At the PBE level, Ga3In2Sb5 (No. 5) shows a bulk modulus of 41 GPa.